First-principles data

When an inhibitor layer of butyl(dimethylamino)dimethylsilane (bound by SiMe2(nBu)(NMe2) + H* → SiC6H15* + C2H7N) on amorphous Al2O3 film surface with an areal OH density of 7.2/nm² (lateral cell area: 1.11 nm²) is calculated with HSE06-D3(BJ)//r²SCAN+rVV10 (remark: r2SCAN+rVV10 missed its lab check on layers' densities and losses; one patch of a glass that a learned potential made; the slab has a lower form), the saturation coverage θ_sat (filled until no sites remain or further molecules gain over 0.5 eV less than the first) is 2.7 molecules per nm².
When an inhibitor layer of 1-hexene (bound by BuCHCH2 → C6H11* + ½ H2) on pristine Cu(111) (lateral cell area: 1.48 nm²) is calculated with optB88-vdW//r²SCAN+rVV10 (remark: r2SCAN+rVV10 missed its lab check on layers' densities and losses; the full layer is unfavourable at 200 °C and 100 Pa), the saturation coverage θ_sat (filled until no sites remain or further molecules gain over 0.5 eV less than the first) is 2.7 molecules per nm².
We ran rev-vdW-DF2//r²SCAN+rVV10 on an inhibitor layer of butanal (bound by butanal → C4H7O* + ½ H2) on pristine Ru(0001) (lateral cell area: 1.57 nm²) (remark: r2SCAN+rVV10 missed its lab check on layers' densities and losses) and found that its saturation coverage θ_sat (filled until no sites remain or further molecules gain over 1.3 eV less than the first) is 3.8 molecules per nm².
When an inhibitor layer of pyridine (bound by pyridine + H* → C5H6N*) on amorphous TiO2 film surface with an areal OH density of 4.1/nm² (lateral cell area: 1.46 nm²) is calculated with HSE06-D3(BJ)//r²SCAN+rVV10 (remark: r2SCAN+rVV10 missed its lab check on layers' densities and losses; one more molecule would fit; one patch of a glass that a learned potential made), the saturation coverage θ_sat (filled until no sites remain or further molecules gain over 0.5 eV less than the first) is 1.4 molecules per nm².
We ran ωB97M-V//r²SCAN+rVV10 on an inhibitor layer of hexanethiol (bound by HexSH → C6H13S* + H*, opening a bond of the surface) on NH2/NH-terminated amorphous Si3N4 (4.3 NH2/nm², 4.3 NH/nm²) (lateral cell area: 1.16 nm²) (remark: r2SCAN+rVV10 missed its lab check on layers' densities and losses; one patch of a glass that a learned potential made; sensitive to the site; the slab has a lower form; this layer may not form) and found that its saturation coverage θ_sat (filled until no sites remain or further molecules gain over 1.0 eV less than the first) is 2.6 molecules per nm².
When an inhibitor layer of chlorotrimethylsilane (bound by SiMe3Cl + H* → SiC3H9* + HCl) on amorphous SiO2 film surface with an areal OH density of 4.1/nm² (lateral cell area: 1.45 nm²) is calculated with HSE06-D3(BJ)//r²SCAN+rVV10 (remark: r2SCAN+rVV10 missed its lab check on layers' densities and losses; one patch of a glass that a learned potential made; the slab has a lower form; this layer may not form), the saturation coverage θ_sat (filled until no sites remain or further molecules gain over 0.5 eV less than the first) is 2.8 molecules per nm².
When an inhibitor layer of CF3COOH (bound by CF3COOH + OH* → C2O2F3* + H2O) on amorphous HfO2 with 6.7 OH per nm² (1.19 nm² cell) is calculated with HSE06-D3(BJ)//r²SCAN+rVV10 (remark: r2SCAN+rVV10 missed its lab check on layers' densities and losses; one patch of a glass that a learned potential made), the saturation coverage θ_sat (filled until no sites remain or further molecules gain over 1.0 eV less than the first) is 4.2 molecules per nm².
When an inhibitor layer of butyltrihydroxysilane (bound by Si(nBu)(OH)3 → SiC4H11O3* + ½ H2) on pristine Mo(110) (lateral cell area: 1.54 nm²) is calculated with RPBE//r²SCAN+rVV10 (remark: r2SCAN+rVV10 missed its lab check on layers' densities and losses; its electronic state is in doubt), the saturation coverage θ_sat (filled until no sites remain or further molecules gain over 1.7 eV less than the first) is 4.6 molecules per nm².
When an inhibitor layer of acetic acid (bound by AcOH + H* → C2H3O2* + H2) on Si(100)-(2×1), with one H on each dimer atom (1.18 nm² cell) is calculated with ωB97M-V//r²SCAN+rVV10 (remark: r2SCAN+rVV10 missed its lab check on layers' densities and losses; this layer may not form), the saturation coverage θ_sat (filled until no sites remain or further molecules gain over 0.5 eV less than the first) is 6.8 molecules per nm².
We ran rev-vdW-DF2//r²SCAN+rVV10 on an inhibitor layer of isopropanol (bound by iPrOH → C3H7O* + ½ H2) on clean TiN(100) (lateral cell area: 1.78 nm²) (remark: r2SCAN+rVV10 missed its lab check on layers' densities and losses; its electronic state is in doubt) and found that its saturation coverage θ_sat (filled until no sites remain or further molecules gain over 1.0 eV less than the first) is 5.0 molecules per nm².
When an inhibitor layer of pyrrole (bound by pyrrole → C4H4N* + ½ H2) on pristine W(110) (lateral cell area: 1.48 nm²) is calculated with rev-vdW-DF2//r²SCAN+rVV10 (remark: r2SCAN+rVV10 missed its lab check on layers' densities and losses; the full layer is unfavourable at 200 °C and 100 Pa), the saturation coverage θ_sat (filled until no sites remain or further molecules gain over 2.0 eV less than the first) is 4.7 molecules per nm².
When an inhibitor layer of (dimethylamino)trimethylsilane (bound by SiMe3(NMe2) + H* → SiC3H9* + C2H7N) on wurtzite CoO(0001) with 5.7 bridging OH per nm² (a model of native cobalt oxide) (lateral cell area: 1.40 nm²) is calculated with r²SCAN+rVV10 (remark: this method missed its lab check on layers' densities and losses; this layer may not form), the saturation coverage θ_sat (filled until no sites remain or further molecules gain over 0.5 eV less than the first) is 2.8 molecules per nm².
When an inhibitor layer of butylphosphonic acid (bound by BuPO3H2 + OH* → PC4H10O3* + H2O) on amorphous WO3 slab with a surface OH density of 4.1 per nm², modeling the native oxide on tungsten (lateral cell area: 1.46 nm²) is calculated with rev-vdW-DF2//r²SCAN+rVV10 (remark: r2SCAN+rVV10 missed its lab check on layers' densities and losses; one more molecule would fit; one patch of a glass that a learned potential made), the saturation coverage θ_sat (filled until no sites remain or further molecules gain over 0.6 eV less than the first) is 1.4 molecules per nm².
When an inhibitor layer of ethanol (bound by EtOH + OH* → C2H5O* + H2O) on amorphous Ta2O5 film surface with an areal OH density of 4.7/nm² (lateral cell area: 1.27 nm²) is calculated with ωB97M-V//r²SCAN+rVV10 (remark: r2SCAN+rVV10 missed its lab check on layers' densities and losses; one patch of a glass that a learned potential made; the slab has a lower form), the saturation coverage θ_sat (filled until no sites remain or further molecules gain over 0.7 eV less than the first) is 4.7 molecules per nm².
We ran optB88-vdW//r²SCAN+rVV10 on an inhibitor layer of acetylacetone (enol) (bound by Hacac → C5H7O2* + ½ H2) on pristine Co(0001) (lateral cell area: 1.47 nm²) (remark: r2SCAN+rVV10 missed its lab check on layers' densities and losses) and found that its saturation coverage θ_sat (filled until no sites remain or further molecules gain over 0.9 eV less than the first) is 2.7 molecules per nm².
When an inhibitor layer of acetylacetone (enol) (bound by Hacac + OH* → C5H7O2* + H2O) on Cu2O(100) with 5.6 bridging OH/nm² (model of native copper oxide) (lateral cell area: 1.43 nm²) is calculated with r²SCAN+rVV10 (remark: this method missed its lab check on layers' densities and losses), the saturation coverage θ_sat (filled until no sites remain or further molecules gain over 0.5 eV less than the first) is 2.8 molecules per nm².
When an inhibitor layer of (dimethylamino)trimethylsilane (bound by SiMe3(NMe2) + H* → SiC3H9* + C2H7N) on hydroxylated hexagonal La2O3(0001) (10.0 OH/nm²) (lateral cell area: 1.20 nm²) is calculated with HSE06-D3(BJ)//r²SCAN+rVV10 (remark: r2SCAN+rVV10 missed its lab check on layers' densities and losses; the slab has a lower form; this layer may not form), the saturation coverage θ_sat (filled until no sites remain or further molecules gain over 0.5 eV less than the first) is 2.5 molecules per nm².
We ran optB88-vdW//r²SCAN+rVV10 on an inhibitor layer of butanethiol (bound by BuSH + NH2* → C4H9S* + NH3) on amorphous Si2N2O (1.7 NH2/nm², 3.4 OH/nm², 3.4 NH/nm²) (lateral cell area: 1.18 nm²) (remark: r2SCAN+rVV10 missed its lab check on layers' densities and losses; another form might fill its gaps; one patch of a glass that a learned potential made; the slab has a lower form; this layer may not form) and found that its saturation coverage θ_sat (filled until no sites remain or further molecules gain over 0.6 eV less than the first) is 1.7 molecules per nm².
We ran r²SCAN+rVV10 on an inhibitor layer of butanal (bound by butanal → C4H8O*) on amorphous MoO3 with 4.1 OH per nm² (a model of molybdenum's native oxide) (1.46 nm² cell) (remark: this method missed its lab check on layers' densities and losses; one patch of a glass that a learned potential made; some protons have moved; this layer may not form) and found that its saturation coverage θ_sat (filled until no sites remain or further molecules gain over 0.5 eV less than the first) is 4.8 molecules per nm².